First-principles data

formula & space group & method & result \\
\hline
Y$_{2}$NiIr$_{3}$Si$_{4}$ & P$\bar{4}$m2 & r²SCAN & number of electrons in occupied 3p states per Si atom 2.8; occupied Si 3p band center relative to the Fermi level -4.16 eV \\
La$_{2}$Ni$_{4}$Ge$_{3}$Sb & P$\bar{4}$m2 & r²SCAN & number of electrons in occupied 5p states per Sb atom 3.4; occupied Sb 5p band center relative to the Fermi level -4.11 eV \\
KAm$_{2}$NbO$_{6}$ & C2/m & r²SCAN & number of electrons in occupied 4d states per Nb atom 2.6; VBM-referenced center of mass of the occupied Nb 4d partial DOS -5.50 eV; number of electrons in occupied 2p states per O atom 4.8; VBM-referenced center of mass of the occupied O 2p partial DOS -4.07 eV \\
V$_{4}$WCr$_{5}$ & P4/mmm & r²SCAN & number of electrons in occupied 3d states per V atom 3.9; occupied V 3d band center relative to the Fermi level -1.56 eV; number of electrons in occupied 5d states per W atom 4.9; occupied W 5d band center relative to the Fermi level -2.82 eV; number of electrons in occupied 3d states per Cr atom 5.2; occupied Cr 3d band center relative to the Fermi level -1.67 eV \\
Y2Ir3CuGa4 & P-4m2 & r²SCAN & number of electrons in occupied 4s states per Ga atom 1.1; occupied Ga 4s band center relative to the Fermi level -7.24 eV; number of electrons in occupied 4p states per Ga atom 2.3; occupied Ga 4p band center relative to the Fermi level -3.62 eV \\
C24H24CuN6O8S2 & P-1 & r2SCAN+rVV10 & number of electrons in occupied 2p states per C atom 2.8; VBM-referenced center of mass of the occupied C 2p partial DOS -5.14 eV; number of electrons in occupied 2p states per O atom 4.9; VBM-referenced center of mass of the occupied O 2p partial DOS -4.39 eV; number of electrons in occupied 3p states per S atom 1.4; VBM-referenced center of mass of the occupied S 3p partial DOS -7.31 eV \\
TaNbC & Pnma & r²SCAN & number of electrons in occupied 5d states per Ta atom 3.8; occupied Ta 5d band center relative to the Fermi level -2.74 eV; number of electrons in occupied 4d states per Nb atom 4.0; occupied Nb 4d band center relative to the Fermi level -2.78 eV; number of electrons in occupied 2p states per C atom 3.2; occupied C 2p band center relative to the Fermi level -4.48 eV \\
Y$_{2}$IrPd$_{3}$In$_{2}$ & P3m1 & r²SCAN & number of electrons in occupied 5s states per In atom 1.2; occupied In 5s band center relative to the Fermi level -6.11 eV; number of electrons in occupied 5p states per In atom 2.1; occupied In 5p band center relative to the Fermi level -3.04 eV \\
Tl$_{2}$USnSe$_{4}$ & P2/m & r2SCAN+rVV10 & number of electrons in occupied 6s states per Tl atom 1.9; VBM-referenced center of mass of the occupied Tl 6s partial DOS -5.06 eV; number of electrons in occupied 6p states per Tl atom 0.9; number of electrons in occupied 6d states per U atom 2.4; number of electrons in occupied 5f states per U atom 2.9; VBM-referenced center of mass of the occupied U 5f partial DOS -0.90 eV \\
In2Ta3S6 & R32 & r²SCAN & number of electrons in occupied 5s states per In atom 1.7; occupied In 5s band center relative to the Fermi level -3.89 eV; number of electrons in occupied 5p states per In atom 1.1; number of electrons in occupied 5d states per Ta atom 4.0; number of electrons in occupied 3p states per S atom 4.5; occupied S 3p band center relative to the Fermi level -4.01 eV \\
Y$_{4}$Cu$_{3}$Ag & Pmmm & r²SCAN & number of electrons in occupied 4d states per Y atom 2.2; occupied Y 4d band center relative to the Fermi level -1.91 eV; number of electrons in occupied 3d states per Cu atom 9.7; occupied Cu 3d band center relative to the Fermi level -3.08 eV; number of electrons in occupied 4d states per Ag atom 9.7; occupied Ag 4d band center relative to the Fermi level -5.43 eV \\
Sr2InSnN & P21/m & r2SCAN+rVV10 & number of electrons in occupied 5p states per Sn atom 3.6; occupied Sn 5p band center relative to the Fermi level -2.03 eV; number of electrons in occupied 2p states per N atom 4.6; occupied N 2p band center relative to the Fermi level -2.60 eV \\
Cs2 Lu1 P2 S7 & C2 & r2SCAN+rVV10 & number of electrons in occupied 3p states per S atom 4.7; VBM-referenced center of mass of the occupied S 3p partial DOS -2.16 eV \\
Pb$_{6}$Bi$_{2}$Po$_{2}$S$_{7}$ & R$\bar{3}$m & r2SCAN+rVV10 & number of electrons in occupied 6p states per Po atom 4.2; VBM-referenced center of mass of the occupied Po 6p partial DOS -2.20 eV; number of electrons in occupied 3p states per S atom 4.7; VBM-referenced center of mass of the occupied S 3p partial DOS -2.68 eV \\
In$_{15}$SnO$_{24}$ & C2 & r²SCAN & number of electrons in occupied 5s states per In atom 0.6; occupied In 5s band center relative to the Fermi level -7.55 eV; number of electrons in occupied 5p states per In atom 0.7; occupied In 5p band center relative to the Fermi level -5.82 eV; number of electrons in occupied 5s states per Sn atom 0.7; occupied Sn 5s band center relative to the Fermi level -9.25 eV \\
RaCoTeO6 & C2 & r2SCAN+U & number of electrons in occupied 2p states per O atom 5.0; VBM-referenced center of mass of the occupied O 2p partial DOS -2.34 eV \\
Ca2Ir4GeAs3 & P-4m2 & r²SCAN & number of electrons in occupied 5d states per Ir atom 8.1; occupied Ir 5d band center relative to the Fermi level -3.28 eV; number of electrons in occupied 4s states per Ge atom 1.5; occupied Ge 4s band center relative to the Fermi level -9.50 eV; number of electrons in occupied 4p states per Ge atom 2.9; occupied Ge 4p band center relative to the Fermi level -4.18 eV \\
CsReF8 & P4/nmm & r²SCAN & number of electrons in occupied 5p states per Cs atom 6.0; VBM-referenced center of mass of the occupied Cs 5p partial DOS -3.63 eV; number of electrons in occupied 5d states per Re atom 3.4; VBM-referenced center of mass of the occupied Re 5d partial DOS -5.37 eV; number of electrons in occupied 2p states per F atom 5.4; VBM-referenced center of mass of the occupied F 2p partial DOS -2.14 eV \\
GaPOS3 & P1 & r²SCAN & number of electrons in occupied 4s states per Ga atom 0.9; VBM-referenced center of mass of the occupied Ga 4s partial DOS -7.54 eV; number of electrons in occupied 4p states per Ga atom 1.1; VBM-referenced center of mass of the occupied Ga 4p partial DOS -3.99 eV; number of electrons in occupied 3p states per P atom 1.6; VBM-referenced center of mass of the occupied P 3p partial DOS -5.23 eV \\
YIr$_{2}$Si & I4$_{1}$/amd & r²SCAN & number of electrons in occupied 4d states per Y atom 2.0; occupied Y 4d band center relative to the Fermi level -2.97 eV; number of electrons in occupied 5d states per Ir atom 8.1; occupied Ir 5d band center relative to the Fermi level -3.23 eV; number of electrons in occupied 3p states per Si atom 2.8; occupied Si 3p band center relative to the Fermi level -4.43 eV \\
RbLiNpBr$_{5}$ & C2/c & r2SCAN+U & number of electrons in occupied 4p states per Rb atom 6.0; VBM-referenced center of mass of the occupied Rb 4p partial DOS -10.31 eV; number of electrons in occupied 6d states per Np atom 1.7; number of electrons in occupied 5f states per Np atom 4.2; VBM-referenced center of mass of the occupied Np 5f partial DOS -0.35 eV; number of electrons in occupied 4p states per Br atom 5.5 \\
SrScGe & P4/nmm & r²SCAN & number of electrons in occupied 3d states per Sc atom 1.8; occupied Sc 3d band center relative to the Fermi level -1.54 eV; number of electrons in occupied 4s states per Ge atom 1.6; occupied Ge 4s band center relative to the Fermi level -8.30 eV; number of electrons in occupied 4p states per Ge atom 3.9; occupied Ge 4p band center relative to the Fermi level -2.03 eV \\
Fr2GeTe3O12 & R-3m & r²SCAN & number of electrons in occupied 4s states per Ge atom 0.6; VBM-referenced center of mass of the occupied Ge 4s partial DOS -8.08 eV; number of electrons in occupied 4p states per Ge atom 1.0; VBM-referenced center of mass of the occupied Ge 4p partial DOS -5.03 eV; number of electrons in occupied 5s states per Te atom 0.7; VBM-referenced center of mass of the occupied Te 5s partial DOS -10.08 eV \\
Nb$_{2}$V$_{4}$Si$_{3}$C$_{3}$ & C2/c & r²SCAN & number of electrons in occupied 2p states per C atom 3.2; occupied C 2p band center relative to the Fermi level -4.72 eV \\
Co$_{3}$B$_{7}$O$_{13}$I & R3c & r2SCAN+U & number of electrons in occupied 3d states per Co atom 7.2; VBM-referenced center of mass of the occupied Co 3d partial DOS -2.65 eV; number of electrons in occupied 2p states per B atom 1.1; VBM-referenced center of mass of the occupied B 2p partial DOS -6.07 eV; number of electrons in occupied 2p states per O atom 5.0; VBM-referenced center of mass of the occupied O 2p partial DOS -3.89 eV \\
C$_{22}$H$_{14}$N$_{4}$O$_{4}$ & P$\bar{1}$ & r2SCAN+rVV10 & number of electrons in occupied 2p states per N atom 2.9; VBM-referenced center of mass of the occupied N 2p partial DOS -7.26 eV \\
Zn$_{2}$Ga$_{2}$Bi & I4/mmm & r²SCAN & number of electrons in occupied 6s states per Bi atom 1.9; occupied Bi 6s band center relative to the Fermi level -10.85 eV; number of electrons in occupied 6p states per Bi atom 3.4; occupied Bi 6p band center relative to the Fermi level -2.92 eV \\
C$_{8}$H$_{9}$ClN$_{4}$O & P$\bar{1}$ & r2SCAN+rVV10 & number of electrons in occupied 2p states per C atom 2.5; VBM-referenced center of mass of the occupied C 2p partial DOS -5.13 eV; number of electrons in occupied 1s states per H atom 0.6; VBM-referenced center of mass of the occupied H 1s partial DOS -6.93 eV; number of electrons in occupied 2p states per O atom 4.2; VBM-referenced center of mass of the occupied O 2p partial DOS -6.00 eV \\
BaMgSn & Pnma & r²SCAN & number of electrons in occupied 5p states per Ba atom 6.0; VBM-referenced center of mass of the occupied Ba 5p partial DOS -14.15 eV; number of electrons in occupied 5s states per Sn atom 1.7; VBM-referenced center of mass of the occupied Sn 5s partial DOS -7.13 eV; number of electrons in occupied 5p states per Sn atom 4.4; VBM-referenced center of mass of the occupied Sn 5p partial DOS -1.70 eV \\
La3Au4Sn2 & C2/m & r²SCAN & number of electrons in occupied 5d states per La atom 2.1; occupied La 5d band center relative to the Fermi level -2.58 eV; number of electrons in occupied 4f states per La atom 0.2; occupied La 4f band center relative to the Fermi level -1.84 eV; number of electrons in occupied 5d states per Au atom 9.6; occupied Au 5d band center relative to the Fermi level -4.74 eV \\
Tl$_{2}$GeTe$_{3}$O$_{12}$ & R$\bar{3}$m & r²SCAN & number of electrons in occupied 6s states per Tl atom 1.9; VBM-referenced center of mass of the occupied Tl 6s partial DOS -2.07 eV; number of electrons in occupied 6p states per Tl atom 0.4; VBM-referenced center of mass of the occupied Tl 6p partial DOS -2.60 eV; number of electrons in occupied 4s states per Ge atom 0.6; VBM-referenced center of mass of the occupied Ge 4s partial DOS -8.08 eV \\
Na2UTi2Te6 & C2/m & r2SCAN+rVV10 & number of electrons in occupied 6d states per U atom 2.5; number of electrons in occupied 5f states per U atom 3.0; occupied U 5f band center relative to the Fermi level -0.89 eV; number of electrons in occupied 3d states per Ti atom 2.7; occupied Ti 3d band center relative to the Fermi level -1.89 eV; number of electrons in occupied 5s states per Te atom 1.8 \\